La6Bi2Sb3Se (001) surface in C2/m, outermost layer half a plane of Se, subsurface La by r2SCAN+rVV10 => shift of the outer Se atoms toward the vacuum, relative to the slab midplane -0.37 Å
BaP4Te2 in Pnma, (101) surface, ending in half a plane of Te over Ba by r2SCAN+rVV10 => shift of the outer Te atoms toward the vacuum, relative to the slab midplane -0.40 Å
FeTi2(PO4)3 in R-3c, (10-11) surface, ending in half a plane of PO2 over O by r2SCAN meta-GGA => shift of the outer P atoms toward the vacuum, relative to the slab midplane -0.13 Å
Ti2ZnGa3 in Cmmm, (010) surface, ending in Ga over Ti by r2SCAN meta-GGA => shift of the outer Ga atoms toward the vacuum, relative to the slab midplane 0.05 Å
Ba3V2O7 (112) surface in I4/mmm, outermost layer BaO, subsurface 2 O by r2SCAN+U => shift of the outer Ba atoms toward the vacuum, relative to the slab midplane -0.06 Å, shift of the outer O atoms toward the vacuum, relative to the slab midplane 0.57 Å
Heusler Co2NbAl (110) surface in Fm-3m, outermost layer Co2NbAl, subsurface Co2NbAl by r2SCAN meta-GGA => shift of the outer Co atoms toward the vacuum, relative to the slab midplane -0.14 Å, shift of the outer Nb atoms toward the vacuum, relative to the slab midplane 0.01 Å, shift of the outer Al atoms toward the vacuum, relative to the slab midplane 0.03 Å
Ca3Ir4Si4 (110) surface in I-43m, outermost layer half a plane of Ca, subsurface Si by r2SCAN meta-GGA => shift of the outer Ca atoms toward the vacuum, relative to the slab midplane -0.28 Å
Ag3F4 in P63/m, (0001) surface, ending in Ag3F4 over Ag3F4 by r2SCAN meta-GGA => shift of the outer Ag atoms toward the vacuum, relative to the slab midplane 0.03 Å